{"formula": "AgSnCl6", "sg": "C2/m", "xc": "r²SCAN+rVV10", "magnetic moment [μB per atom]": 0.0}
{"formula": "PdCuTlF₅", "sg": "Imma", "xc": "DFT (r2SCAN)", "magnetic moment [μB per atom]": 0.0}